LiSc2Ga2 (P4/mbm) by r2SCAN → average DOS within approximately ±0.2 eV of the Fermi level 0.686 states/eV per atom
Mn2Ag4GaPb (R-3m) by PBE → average DOS within approximately ±0.2 eV of the Fermi level 0.364 states/eV per atom, spin polarization near the Fermi level -22.89 %, largest on-site spin moment 3.977 μB
rutile vanadium dioxide (P42/mnm, No. 136), +1% [100] uniaxial strain by PBEsol → average DOS within approximately ±0.2 eV of the Fermi level 0.506 states/eV per atom, spin polarization near the Fermi level 82.40 %, largest on-site spin moment 0.800 μB, strain energy per atom 0.436 meV atom⁻¹, longitudinal stress in uniaxial tension (+) or compression (−) 1.488 GPa
As1 Ga2 Sb1 (R3m, No. 160), in the Al2AsSb lattice by PBE (remark: doubtful) → average DOS within approximately ±0.2 eV of the Fermi level 0.033 states/eV per atom
PtNiGeSi (Pmn21) by LDA → average DOS within approximately ±0.2 eV of the Fermi level 0.266 states/eV per atom
Ag1 Co2 (P-3m1, No. 164) by LDA (VWN) → average DOS within approximately ±0.2 eV of the Fermi level 0.729 states/eV per atom, Fermi velocity averaged over the Fermi surface 3.935 10⁵ m/s, spin polarization near the Fermi level -55.23 %, largest on-site spin moment 1.709 μB
barium iridate (BaIrO3) (Pm-3m, No. 221) by r2SCAN → average DOS within approximately ±0.2 eV of the Fermi level 0.778 states/eV per atom
Ga2 Pd1 Pt1 (P4/mmm, No. 123) by PBEsol → average DOS within approximately ±0.2 eV of the Fermi level 0.347 states/eV per atom, Fermi velocity averaged over the Fermi surface 8.363 10⁵ m/s
Al6 Co1 Ru3 (P3m1, No. 156), -0.5% [1-100] uniaxial strain by PBE → average DOS within approximately ±0.2 eV of the Fermi level 0.504 states/eV per atom
Heusler VNi2Sn (Fm-3m, No. 225) by PBEsol (remark: not the ground state) → average DOS within approximately ±0.2 eV of the Fermi level 1.146 states/eV per atom, Fermi velocity averaged over the Fermi surface 2.027 10⁵ m/s, spin polarization near the Fermi level 47.88 %, largest on-site spin moment 0.590 μB
WReSeTe3 (P3m1) by LDA → average DOS within approximately ±0.2 eV of the Fermi level 0.552 states/eV per atom
Cu1 Pt1 (P63/mmc, No. 194), in the CoCu lattice by PBE → average DOS within approximately ±0.2 eV of the Fermi level 0.321 states/eV per atom, Fermi velocity averaged over the Fermi surface 9.510 10⁵ m/s
FeNiSi2O6 (R-3) by PBE → average DOS within approximately ±0.2 eV of the Fermi level 0.478 states/eV per atom, spin polarization near the Fermi level -100 %, largest on-site spin moment 3.713 μB
tetragonal CuZr2 by LDA → average DOS within approximately ±0.2 eV of the Fermi level 0.617 states/eV per atom, Fermi velocity averaged over the Fermi surface 4.024 10⁵ m/s
barium iron tantalate (Ba2FeTaO6) (P4/mmm, No. 123), 9 GPa by PBEsol → average DOS within approximately ±0.2 eV of the Fermi level 0.262 states/eV per atom, spin polarization near the Fermi level -39.19 %, largest on-site spin moment 2.953 μB
Cu1 Ir1 Ti2 (P4/mmm, No. 123) by LDA → average DOS within approximately ±0.2 eV of the Fermi level 0.930 states/eV per atom, Fermi velocity averaged over the Fermi surface 2.068 10⁵ m/s